Calculated properties

Formula  Case  Method  Remark  Ga 1s binding energy shift in the initial-state approximation, relative to the Ga mean in the pristine film [eV]  ΔEB(Ga 1s, initial state) with respect to the same site in the defect-free cell [eV]
amorphous In-Ga-Zn oxide (In:Ga:Zn = 2:3:1)  Ga atom (bonded to 4 O; 3.02 Å from the defect) at an O vacancy (charge +2; the missing O was bonded to 1 In, 2 Ga and 1 Zn; nearest metals Ga at 1.9 Å, Ga at 2.2 Å, Zn at 2.3 Å, In at 2.7 Å and Ga at 3.0 Å)  r²SCAN  not checked against measurements; a learned potential made the glass; without the cell's charged background, about 0.2 eV higher per unit of positive charge; with the core hole its sign may differ  0.23  0.11
amorphous Ga2O3 (a-Ga2O3)  Ga atom (bonded to 5 O; 2.99 Å from the defect) at an O vacancy holding one H (charge -1; as H on metal; the missing O was bonded to 3 Ga; nearest metals Ga at 1.3 Å, Ga at 1.6 Å, Ga at 2.6 Å, Ga at 3.5 Å and Ga at 3.5 Å)  r²SCAN  not checked against measurements; a learned potential made the glass; metals trap two of the electrons, and in HSE06 such forms are almost never as stable as charge +1; without the cell's charged background, about 0.2 eV higher per unit of positive charge; with the core hole its sign may differ  0.65  0.46
low-density a-InGaZnO4 (ρ = 4.75 g/cm³)  Ga atom (with a share of the trapped electrons; neighbours O at 1.87, 1.89 and 1.94 Å; nearest metal In at 2.95 Å; 1.7 Å from the defect) at an O vacancy (charge 0; the missing O was bonded to 1 In, 1 Ga and 1 Zn; nearest metals In at 1.7 Å, Ga at 1.7 Å, Zn at 2.4 Å, Ga at 3.0 Å and Zn at 3.7 Å)  r²SCAN  not checked against measurements; a learned potential made the glass; with the core hole its sign may differ  0.44  0.34
a-InGaO (In:Ga = 3:1)  Ga atom (bonded to 4 O; 3.47 Å from the defect) at an O vacancy (charge 0; the missing O was bonded to 3 In and 1 Ga; nearest metals Ga at 1.5 Å, In at 1.8 Å, In at 2.4 Å, In at 3.3 Å and Ga at 3.3 Å)  r²SCAN  not checked against measurements; a learned potential made the glass; with the core hole its sign may differ  -0.01  -0.27
amorphous In-Ga-Zn-O (In:Ga:Zn = 3:1:2)  Ga atom (bonded to 4 O; 3.88 Å from the defect) at an O vacancy (charge 0; the missing O was bonded to 3 In; nearest metals In at 1.8 Å, In at 1.8 Å, In at 2.1 Å, Ga at 3.6 Å and Zn at 3.7 Å)  r²SCAN  not checked against measurements; a learned potential made the glass; with the core hole its sign may differ  -0.07  -0.01
amorphous In-Ga-Zn-O (In:Ga:Zn = 2:1:2)  Ga atom (bonded to 4 O; 2.73 Å from the defect) at interstitial H (charge +1; as a hydroxyl; nearest metals In at 2.5 Å, Ga at 2.7 Å, In at 2.7 Å, In at 2.9 Å and Ga at 2.9 Å)  r²SCAN  not checked against measurements; a learned potential made the glass; without the cell's charged background, about 0.2 eV higher per unit of positive charge; with the core hole its sign may differ  -0.29  -0.04
amorphous In-Ga-Zn-O (In:Ga:Zn = 1:3:2)  Ga atom (bonded to 4 O and 1 H; to 4 O without the defect; 1.83 Å from the defect) at an O vacancy holding one H (charge +1; as H on metal; the missing O was bonded to 1 In, 1 Ga and 2 Zn; nearest metals Ga at 1.8 Å, Zn at 1.9 Å, In at 2.4 Å, Zn at 2.6 Å and Ga at 3.6 Å)  r²SCAN  not checked against measurements; a learned potential made the glass; without the cell's charged background, about 0.2 eV higher per unit of positive charge; with the core hole its sign may differ  0.01  -0.01
amorphous In-Ga-Zn-O (In:Ga:Zn = 1:1:2)  Ga atom (bonded to 4 O; 3.43 Å from the defect) at an O vacancy (charge +2; the missing O was bonded to 1 In and 2 Ga; nearest metals In at 2.2 Å, Ga at 3.0 Å, Ga at 3.0 Å, Zn at 3.1 Å and Ga at 3.4 Å)  r²SCAN  not checked against measurements; a learned potential made the glass; without the cell's charged background, about 0.2 eV higher per unit of positive charge; with the core hole its sign may differ  -0.02  0.04
amorphous In-Ga-Zn-O (In:Ga:Zn = 5:1:6)  Ga atom (bonded to 4 O; 2.68 Å from the defect) at interstitial H (charge -1; as a hydroxyl; nearest metals Zn at 2.5 Å, In at 2.6 Å, In at 2.6 Å, Ga at 2.7 Å and Zn at 2.9 Å)  r²SCAN  not checked against measurements; a learned potential made the glass; it may ionize in a larger cell; metals trap two of the electrons, and in HSE06 such forms are almost never as stable as charge +1; without the cell's charged background, about 0.2 eV higher per unit of positive charge; with the core hole its sign may differ  -0.37  -0.22
amorphous In-Ga-Zn-O (In:Ga:Zn = 3:2:1)  Ga atom (bonded to 4 O; 3.93 Å from the defect) at an O vacancy holding one H (charge -1; as H on metal; the missing O was bonded to 2 In and 2 Ga; nearest metals Ga at 2.0 Å, In at 2.1 Å, In at 2.2 Å, Ga at 2.2 Å and In at 3.5 Å)  r²SCAN  not checked against measurements; a learned potential made the glass; metals trap two of the electrons, and in HSE06 such forms are almost never as stable as charge +1; without the cell's charged background, about 0.2 eV higher per unit of positive charge; with the core hole its sign may differ  -0.30  -0.13
amorphous In-Ga-Zn-O (In:Ga:Zn = 1:3:6)  Ga atom (neighbours O at 1.80, 1.81 and 1.87 Å; H at 1.65 Å; nearest metal Zn at 2.64 Å; 1.65 Å from the defect) at an O vacancy holding one H (charge +1; as H on metal; the missing O was bonded to 2 Ga and 2 Zn; nearest metals Ga at 1.9 Å, Zn at 2.1 Å, Zn at 2.5 Å, Ga at 3.0 Å and Zn at 3.1 Å)  r²SCAN  not checked against measurements; a learned potential made the glass; without the cell's charged background, about 0.2 eV higher per unit of positive charge; with the core hole its sign may differ  -0.03  0.14
amorphous In-Ga-Zn-O (In:Ga:Zn = 1:2:1)  Ga atom (bonded to 4 O; 3.78 Å from the defect) at interstitial H (charge +1; as a hydroxyl; nearest metals Zn at 2.4 Å, Ga at 2.4 Å, In at 2.4 Å, Ga at 2.8 Å and In at 2.8 Å)  r²SCAN  not checked against measurements; a learned potential made the glass; without the cell's charged background, about 0.2 eV higher per unit of positive charge; with the core hole its sign may differ  0.07  -0.03
amorphous In-Ga oxide (In:Ga = 1:5)  Ga atom (bonded to 4 O; 2.72 Å from the defect) at interstitial H (charge -1; as a hydroxyl; nearest metals Ga at 2.5 Å, In at 2.6 Å, Ga at 2.7 Å, Ga at 3.0 Å and Ga at 3.1 Å)  r²SCAN  not checked against measurements; a learned potential made the glass; metals trap two of the electrons, and in HSE06 such forms are almost never as stable as charge +1; without the cell's charged background, about 0.2 eV higher per unit of positive charge; with the core hole its sign may differ  -0.41  -0.08
amorphous In-Ga oxide (In:Ga = 1:1)  Ga atom (bonded to 4 O; 3.73 Å from the defect) at an O vacancy (charge +2; the missing O was bonded to 4 In; nearest metals In at 2.1 Å, In at 2.2 Å, In at 2.5 Å, In at 2.7 Å and Ga at 3.7 Å)  r²SCAN  not checked against measurements; a learned potential made the glass; without the cell's charged background, about 0.2 eV higher per unit of positive charge; with the core hole its sign may differ  -0.20  -0.05
a-InGaO (In:Ga = 2:1)  Ga atom (bonded to 4 O; 3.36 Å from the defect) at an O vacancy holding one H (charge +1; as H on metal; the missing O was bonded to 1 In and 2 Ga; nearest metals Ga at 2.1 Å, Ga at 2.5 Å, In at 3.1 Å, Ga at 3.2 Å and Ga at 3.6 Å)  r²SCAN  not checked against measurements; a learned potential made the glass; without the cell's charged background, about 0.2 eV higher per unit of positive charge; with the core hole its sign may differ  0.04  0.14
amorphous In-Ga-Zn-O (In:Ga:Zn = 2:2:1)  Ga atom (bonded to 4 O; 3.36 Å from the defect) at interstitial H (charge -1; as H on metal; nearest metals Zn at 1.7 Å, Ga at 1.7 Å, Ga at 3.1 Å, Ga at 3.4 Å and Zn at 3.5 Å)  r²SCAN  not checked against measurements; a learned potential made the glass; usually not the lowest form at this charge; without the cell's charged background, about 0.2 eV higher per unit of positive charge; with the core hole its sign may differ  0.06  0.14
a-GaZnO (Ga:Zn = 5:1)  Ga atom (bonded to 4 O; 3.94 Å from the defect) at interstitial H (charge -1; as a hydroxyl; nearest metals Zn at 2.4 Å, Ga at 2.4 Å, Ga at 2.9 Å, Ga at 3.1 Å and Ga at 3.6 Å)  r²SCAN  not checked against measurements; a learned potential made the glass; metals trap two of the electrons, and in HSE06 such forms are almost never as stable as charge +1; includes a lasting rearrangement of the glass; without the cell's charged background, about 0.2 eV higher per unit of positive charge; with the core hole its sign may differ  0.21  0.11
a-GaZnO (Ga:Zn = 2:1)  Ga atom (with a share of the trapped electrons; neighbours O at 1.90, 1.98, 2.01 and 2.11 Å; nearest metal Ga at 2.61 Å; 1.56 Å from the defect) at an O vacancy (charge 0; the missing O was bonded to 3 Ga; nearest metals Ga at 1.4 Å, Ga at 1.6 Å, Ga at 2.3 Å, Ga at 3.4 Å and Zn at 3.4 Å)  r²SCAN  not checked against measurements; a learned potential made the glass; with the core hole its sign may differ  0.16  0.20
amorphous In-Ga-Zn-O (In:Ga:Zn = 1:4:1)  Ga atom (bonded to 4 O; 2.62 Å from the defect) at an O vacancy (charge +2; the missing O was bonded to 1 In and 2 Ga; nearest metals Ga at 2.6 Å, In at 2.7 Å, Ga at 3.1 Å, Ga at 3.3 Å and Zn at 3.4 Å)  r²SCAN  not checked against measurements; a learned potential made the glass; includes a lasting rearrangement of the glass; without the cell's charged background, about 0.2 eV higher per unit of positive charge; with the core hole its sign may differ  0.91  0.21
amorphous In-Ga-Zn-O (In:Ga:Zn = 2:1:3)  Ga atom (bonded to 4 O; to 5 O without the defect; 3.83 Å from the defect) at interstitial H (charge -1; as a hydroxyl; nearest metals Zn at 2.5 Å, Zn at 2.5 Å, Zn at 2.6 Å, In at 2.7 Å and In at 2.7 Å)  r²SCAN  not checked against measurements; a learned potential made the glass; metals trap two of the electrons, and in HSE06 such forms are almost never as stable as charge +1; includes a lasting rearrangement of the glass; without the cell's charged background, about 0.2 eV higher per unit of positive charge; with the core hole its sign may differ  -0.14  -0.05
a-InGaO (In:Ga = 1:2)  Ga atom (bonded to 5 O; 3.69 Å from the defect) at an O vacancy holding one H (charge +1; as H on metal; the missing O was bonded to 1 In and 2 Ga; nearest metals Ga at 1.9 Å, Ga at 2.0 Å, In at 2.3 Å, In at 3.3 Å and Ga at 3.5 Å)  r²SCAN  not checked against measurements; a learned potential made the glass; without the cell's charged background, about 0.2 eV higher per unit of positive charge; with the core hole its sign may differ  0.10  0.10
amorphous In-Ga-Zn-O (In:Ga:Zn = 10:1:1)  Ga atom (bonded to 4 O; 3.60 Å from the defect) at an O vacancy (charge +2; the missing O was bonded to 3 In; nearest metals In at 2.3 Å, In at 2.5 Å, In at 3.0 Å, In at 3.2 Å and In at 3.5 Å)  r²SCAN  not checked against measurements; a learned potential made the glass; without the cell's charged background, about 0.2 eV higher per unit of positive charge; with the core hole its sign may differ  -0.08  0.11
amorphous In-Ga-Zn-O (In:Ga:Zn = 2:1:1)  Ga atom (bonded to 5 O; 3.76 Å from the defect) at an O vacancy holding one H (charge +1; as H on metal; the missing O was bonded to 2 Ga and 1 Zn; nearest metals Ga at 1.8 Å, Zn at 1.9 Å, Ga at 2.6 Å, Ga at 2.7 Å and Ga at 3.7 Å)  r²SCAN  not checked against measurements; a learned potential made the glass; without the cell's charged background, about 0.2 eV higher per unit of positive charge; with the core hole its sign may differ  0.21  0.07
a-GaZnO (Ga:Zn = 1:2)  Ga atom (bonded to 4 O; 3.92 Å from the defect) at an O vacancy (charge +2; the missing O was bonded to 4 Zn; nearest metals Zn at 2.1 Å, Zn at 2.4 Å, Zn at 2.5 Å, Zn at 2.9 Å and Ga at 3.0 Å)  r²SCAN  not checked against measurements; a learned potential made the glass; includes a lasting rearrangement of the glass; without the cell's charged background, about 0.2 eV higher per unit of positive charge; with the core hole its sign may differ  -0.14  0.23